Simulation summary

Calculations on orthorhombic Ti2Ge3Si (C2221, no. 20) with r²SCAN yield a Ti rms displacement from equilibrium along a, ⟨u_a²⟩^(1/2), at 298 K of 0.060 Å, a r.m.s. amplitude of vibration of titanium parallel to the b axis at 298 K of 0.066 Å, a u_rms of Ti along c at 298 K of 0.059 Å, a Ge rms displacement from equilibrium along a, ⟨u_a²⟩^(1/2), at 298 K of 0.074 Å, a r.m.s. amplitude of vibration of germanium parallel to the b axis at 298 K of 0.079 Å and a u_rms of Ge along c at 298 K of 0.067 Å. Calculations on rhombohedral Tm6UO12 (R-3, no. 148) with r²SCAN yield a u_rms of Tm along c at 298 K of 0.063 Å, a r.m.s. amplitude of thermal vibration of Tm transverse to the c-axis at T = 298 K of 0.066 Å, a u_rms of U along c at 298 K of 0.054 Å, a r.m.s. amplitude of thermal vibration of U transverse to the c-axis at T = 298 K of 0.052 Å, a u_rms of O along c at 298 K of 0.077 Å and a r.m.s. amplitude of thermal vibration of O transverse to the c-axis at T = 298 K of 0.083 Å. With r²SCAN, we obtain for Sr4Zr4O11 (Pm) a Sr rms displacement from equilibrium along a, ⟨u_a²⟩^(1/2), at 298 K of 0.088 Å, a r.m.s. amplitude of vibration of strontium parallel to the b axis at 298 K of 0.091 Å, a u_rms of Sr along c at 298 K of 0.092 Å, a Zr rms displacement from equilibrium along a, ⟨u_a²⟩^(1/2), at 298 K of 0.058 Å, a r.m.s. amplitude of vibration of zirconium parallel to the b axis at 298 K of 0.067 Å and a u_rms of Zr along c at 298 K of 0.060 Å. With r2SCAN+U, we obtain for monoclinic nickel metavanadate (C2/c, no. 15) an O rms displacement from equilibrium along a, ⟨u_a²⟩^(1/2), at 298 K of 0.110 Å, a r.m.s. amplitude of vibration of oxygen parallel to the b axis at 298 K of 0.133 Å and a u_rms of O along c at 298 K of 0.112 Å. Calculations on rhombohedral Fe3Ge2 (R-3m, no. 166) with r²SCAN yield a u_rms of Fe along c at 298 K of 0.077 Å, a r.m.s. amplitude of thermal vibration of Fe transverse to the c-axis at T = 298 K of 0.067 Å, a u_rms of Ge along c at 298 K of 0.076 Å and a r.m.s. amplitude of thermal vibration of Ge transverse to the c-axis at T = 298 K of 0.077 Å. Calculations on orthorhombic La5Y3O12 (I212121, no. 24) with r²SCAN yield an O rms displacement from equilibrium along a, ⟨u_a²⟩^(1/2), at 298 K of 0.084 Å, a r.m.s. amplitude of vibration of oxygen parallel to the b axis at 298 K of 0.085 Å and a u_rms of O along c at 298 K of 0.085 Å. Calculations on trigonal Ba5Rh2O9 (P321, no. 150) with r²SCAN yield a u_rms of Ba along c at 298 K of 0.092 Å, a r.m.s. amplitude of thermal vibration of Ba transverse to the c-axis at T = 298 K of 0.096 Å, a u_rms of Rh along c at 298 K of 0.062 Å, a r.m.s. amplitude of thermal vibration of Rh transverse to the c-axis at T = 298 K of 0.071 Å, a u_rms of O along c at 298 K of 0.092 Å and a r.m.s. amplitude of thermal vibration of O transverse to the c-axis at T = 298 K of 0.099 Å. Calculations on triclinic Sr4CoMn2O9 (P1, no. 1) with r2SCAN+U yield a Mn rms displacement from equilibrium along a, ⟨u_a²⟩^(1/2), at 298 K of 0.055 Å, a r.m.s. amplitude of vibration of manganese parallel to the b axis at 298 K of 0.063 Å, a u_rms of Mn along c at 298 K of 0.063 Å, an O rms displacement from equilibrium along a, ⟨u_a²⟩^(1/2), at 298 K of 0.083 Å, a r.m.s. amplitude of vibration of oxygen parallel to the b axis at 298 K of 0.091 Å and a u_rms of O along c at 298 K of 0.092 Å. With r²SCAN, we obtain for tetragonal copper cobalt tin sulfide (I-42m, no. 121) a u_rms of S along c at 298 K of 0.091 Å and a r.m.s. amplitude of thermal vibration of S transverse to the c-axis at T = 298 K of 0.095 Å. With r²SCAN, we obtain for monoclinic InGa2AlO6 (C2/c, no. 15) an Al rms displacement from equilibrium along a, ⟨u_a²⟩^(1/2), at 298 K of 0.071 Å, a r.m.s. amplitude of vibration of aluminum parallel to the b axis at 298 K of 0.067 Å, a u_rms of Al along c at 298 K of 0.058 Å, an O rms displacement from equilibrium along a, ⟨u_a²⟩^(1/2), at 298 K of 0.077 Å, a r.m.s. amplitude of vibration of oxygen parallel to the b axis at 298 K of 0.074 Å and a u_rms of O along c at 298 K of 0.067 Å. With r²SCAN, we obtain for rhombohedral copper(III) oxide (R-3c, no. 167) a u_rms of Cu along c at 298 K of 0.058 Å, a r.m.s. amplitude of thermal vibration of Cu transverse to the c-axis at T = 298 K of 0.057 Å, a u_rms of O along c at 298 K of 0.071 Å and a r.m.s. amplitude of thermal vibration of O transverse to the c-axis at T = 298 K of 0.068 Å. With r²SCAN, we obtain for orthorhombic NaBaZrF7 (Pnma, no. 62) a Zr rms displacement from equilibrium along a, ⟨u_a²⟩^(1/2), at 298 K of 0.089 Å, a r.m.s. amplitude of vibration of zirconium parallel to the b axis at 298 K of 0.078 Å, a u_rms of Zr along c at 298 K of 0.088 Å, a F rms displacement from equilibrium along a, ⟨u_a²⟩^(1/2), at 298 K of 0.113 Å, a r.m.s. amplitude of vibration of fluorine parallel to the b axis at 298 K of 0.115 Å and a u_rms of F along c at 298 K of 0.123 Å. With r2SCAN+rVV10, we obtain for SrAu2S2 (I41/amd) a u_rms of Sr along c at 298 K of 0.111 Å, a r.m.s. amplitude of thermal vibration of Sr transverse to the c-axis at T = 298 K of 0.136 Å, a u_rms of Au along c at 298 K of 0.139 Å, a r.m.s. amplitude of thermal vibration of Au transverse to the c-axis at T = 298 K of 0.137 Å, a u_rms of S along c at 298 K of 0.113 Å and a r.m.s. amplitude of thermal vibration of S transverse to the c-axis at T = 298 K of 0.134 Å. Calculations on triclinic Rb2Li2GeO4 (P-1, no. 2) with r²SCAN yield a Rb rms displacement from equilibrium along a, ⟨u_a²⟩^(1/2), at 298 K of 0.134 Å, a r.m.s. amplitude of vibration of rubidium parallel to the b axis at 298 K of 0.136 Å, a u_rms of Rb along c at 298 K of 0.134 Å, a Li rms displacement from equilibrium along a, ⟨u_a²⟩^(1/2), at 298 K of 0.111 Å, a r.m.s. amplitude of vibration of lithium parallel to the b axis at 298 K of 0.108 Å and a u_rms of Li along c at 298 K of 0.118 Å. With r²SCAN, we obtain for La5Ta2O12 (C2/m) a La rms displacement from equilibrium along a, ⟨u_a²⟩^(1/2), at 298 K of 0.068 Å, a r.m.s. amplitude of vibration of lanthanum parallel to the b axis at 298 K of 0.070 Å, a u_rms of La along c at 298 K of 0.069 Å, a Ta rms displacement from equilibrium along a, ⟨u_a²⟩^(1/2), at 298 K of 0.059 Å, a r.m.s. amplitude of vibration of tantalum parallel to the b axis at 298 K of 0.065 Å and a u_rms of Ta along c at 298 K of 0.069 Å. With r²SCAN, we obtain for monoclinic strontium orthotellurate (P21/c, no. 14) a Sr rms displacement from equilibrium along a, ⟨u_a²⟩^(1/2), at 298 K of 0.087 Å, a r.m.s. amplitude of vibration of strontium parallel to the b axis at 298 K of 0.084 Å, a u_rms of Sr along c at 298 K of 0.088 Å, a Te rms displacement from equilibrium along a, ⟨u_a²⟩^(1/2), at 298 K of 0.059 Å, a r.m.s. amplitude of vibration of tellurium parallel to the b axis at 298 K of 0.058 Å and a u_rms of Te along c at 298 K of 0.058 Å.